formula & case & method & remark & net growth per cycle (GPC) of Rh at 400 °C [atoms/nm²] \\
\hline
thermal ALD of Rh on Rh(100) from RhCp(CO)2, then N2H4 & doses: 10 Pa for 2 s then 100 Pa for 10 s, with 5 s purges & a mean-field microkinetic model on r2SCAN+rVV10//rev-vdW-DF2 (worse than guessing on published processes) & this model missed its lab check; the precursor already loosens a ligand as it lands; the model has no sink for the precursor's carbon, so any that stays limits growth; self-limited growth, with solid C favoured & 0.18 \\